cubic PdSi (space group Fm-3m), under an applied pressure of 1.5 GPa by PBE (remark: doubtful: it includes the strain energy of another functional's geometry) -> enthalpy relative to the Pnma phase 443.3 meV/atom
monoclinic Mg2SiO4 (space group C2/m), under an applied pressure of 7.5 GPa by LDA (remark: doubtful: it includes the strain energy of another functional's geometry) -> enthalpy relative to the Pnma phase 248.5 meV/atom